## NbMo11 [Immm]
MACE-MPA-0 (machine-learned potential) results
softest optical mode frequency at q = 0 (negative if unstable): 138.7 cm^-1